Computed values

crystal; symmetry; theory; result
LaNb4S8; C2/m; r2SCAN meta-GGA; "mean Bader charge (La) 1.98 e; mean Bader charge (Nb) 1.62 e; mean Bader charge (S) -1.06 e"
tetragonal hafnium titanium indium carbide HfTi2InC; P4/mmm; r2SCAN meta-GGA; "mean Bader charge (Hf) 1.38 e; mean Bader charge (Ti) 1.26 e; mean Bader charge (In) -1.51 e; mean Bader charge (C) -2.38 e"
hexagonal La3MnBi5 intermetallic; P63/mcm; r2SCAN+rVV10; "mean Bader charge (La) 1.42 e; mean Bader charge (Mn) 0.67 e; mean Bader charge (Bi) -0.98 e"
Ni5GeAs2; Immm; r2SCAN meta-GGA; "mean Bader charge (Ni) 0.03 e; mean Bader charge (Ge) 0.11 e; mean Bader charge (As) -0.13 e"
orthorhombic Ag2Ni3(HPO4)(PO4)2; Ima2; r2SCAN+U; "mean Bader charge (Ag) 0.73 e; mean Bader charge (Ni) 1.41 e; mean Bader charge (H) 0.66 e; mean Bader charge (P) 3.84 e; mean Bader charge (O) -1.49 e"
Ba2CeFeO6; Fm-3m; r2SCAN+U; "mean Bader charge (Ba) 1.59 e; mean Bader charge (Ce) 2.29 e; mean Bader charge (Fe) 1.96 e; mean Bader charge (O) -1.24 e"
tetragonal MgMnPd6 intermetallic; P4/mmm; r2SCAN meta-GGA; "mean Bader charge (Mg) 1.62 e; mean Bader charge (Mn) 0.98 e; mean Bader charge (Pd) -0.43 e"
monoclinic Y5Te5S2; C2/m; r2SCAN+rVV10; "mean Bader charge (Y) 1.87 e; mean Bader charge (Te) -1.30 e; mean Bader charge (S) -1.41 e"
EuHf(BO3)2; R-3; r2SCAN meta-GGA; "mean Bader charge (Eu) 1.69 e; mean Bader charge (Hf) 2.79 e; mean Bader charge (B) 2.42 e; mean Bader charge (O) -1.55 e"
monoclinic lanthanum ruthenium iridium bromide La6RuIr2Br3; C2/m; r2SCAN+rVV10; "mean Bader charge (La) 1.39 e; mean Bader charge (Ru) -1.84 e; mean Bader charge (Ir) -1.99 e; mean Bader charge (Br) -0.85 e"
Cs4PbS3; P21; r2SCAN+rVV10; "mean Bader charge (Cs) 0.77 e; mean Bader charge (Pb) 0.63 e; mean Bader charge (S) -1.24 e"
tetragonal TaRu2Rh intermetallic; P4/mmm; r2SCAN meta-GGA; "mean Bader charge (Ta) 1.49 e; mean Bader charge (Ru) -0.41 e; mean Bader charge (Rh) -0.67 e"
rhombohedral sodium rhenium chloride Na2ReCl6; R-3; r2SCAN+rVV10; "mean Bader charge (Na) 0.88 e; mean Bader charge (Re) 1.83 e; mean Bader charge (Cl) -0.60 e"
orthorhombic vanadium rhodium silicide V12Rh3Si; Pmmm; r2SCAN meta-GGA; "mean Bader charge (V) 0.63 e; mean Bader charge (Rh) -2.01 e; mean Bader charge (Si) -1.50 e"
trigonal indium hafnium fluoride In2HfF6; P-3m1; r2SCAN+rVV10; "mean Bader charge (In) 0.94 e; mean Bader charge (Hf) 2.90 e; mean Bader charge (F) -0.80 e"
triclinic Mn5(SO4)(OH)8; P-1; r2SCAN+U; "mean Bader charge (Mn) 1.56 e; mean Bader charge (H) 0.58 e; mean Bader charge (S) 4.03 e; mean Bader charge (O) -1.37 e"